At the PBE0-D3(BJ) level, the gas-phase reaction Co(C2Me2)(CO)2(NO) → Co(CO)2(NO) + butyne (C2Me2: 2-butyne, butyne: 2-butyne) shows a Co-L bond length in the reactant (L = leaving ligand, bound through C) of 2.127 Å, a total Wiberg-Mayer bond order to the leaving ligand of 0.46, a Bader fragment charge of the leaving ligand before dissociation of 0.00 e and a vertical electronic dissociation energy (unrelaxed fragments) of 146 kJ/mol.